| Crystal | Space group | System | Functional | Result |
|---|---|---|---|---|
| Cd2OSe | I-42d | - | DFT-r2SCAN | hull distance 84 meV per atom; cohesive energy per atom 2.80 eV per atom; mass density 6.16 g/cc |
| InZn2SbO6 | R3 | at a temperature of 300 K | DFT-r2SCAN | κ_lat (a axis) 5.3 W/m·K; lattice thermal conductivity κl in the b direction 5.3 W/m·K; κL,c 5.2 W/m·K |